Simulation summary

Formula & Case & Theory & Remark & Result \\
\hline
a-InGaZnO (In:Ga:Zn = 1:1:4) & O atom (bonded to 1 Ga and 3 Zn; 2.87 Å from the defect) at an O vacancy holding two H (charge +2; as one H on metal and a hydroxyl; the missing O was bonded to 2 Ga and 1 Zn; nearest metals Ga at 1.8 Å, Zn at 1.9 Å, Ga at 2.0 Å, Ga at 3.2 Å and Ga at 3.4 Å) & r2SCAN & such values missed their lab check; a learned potential made the glass & ¹⁷O C_Q -3.23 MHz; electric field gradient asymmetry parameter 0.12 \\
InGaZnO4 (amorphous, low density, 4.75 g/cm³) & O atom (bonded to 1 In and 2 Zn; 2.60 Å from the defect) at interstitial H (charge -1; as a hydroxyl; nearest metals Zn at 2.4 Å, Zn at 2.4 Å, Zn at 2.5 Å, Zn at 2.5 Å and Ga at 2.6 Å) & HSE06 on r²SCAN geometries & such values missed their lab check; a learned potential made the glass; it may ionize in a larger cell; metals trap two of the electrons, and in HSE06 such forms are almost never as stable as charge +1 & ¹⁷O C_Q 4.00 MHz \\
a-InGaZnO (In:Ga:Zn = 2:1:1) & O atom (bonded to 3 In and 1 Zn; 3.62 Å from the defect) at an O vacancy holding one H (charge +1; as H on metal; the missing O was bonded to 1 In, 1 Ga and 1 Zn; nearest metals Ga at 1.7 Å, Zn at 2.1 Å, In at 2.1 Å, In at 3.6 Å and In at 3.8 Å) & HSE06 on r²SCAN geometries & such values missed their lab check; a learned potential made the glass & ¹⁷O C_Q 3.23 MHz \\
In2O3 (amorphous) & O atom (bonded to 3 In; to 4 In without the defect; 2.45 Å from the defect) at an O vacancy holding one H (charge +1; as H on metal; the missing O was bonded to 3 In; nearest metals In at 1.6 Å, In at 2.2 Å, In at 2.4 Å, In at 3.1 Å and In at 3.8 Å) & HSE06 on r²SCAN geometries & such values missed their lab check; a learned potential made the glass; includes a lasting rearrangement of the glass & ¹⁷O C_Q 4.44 MHz \\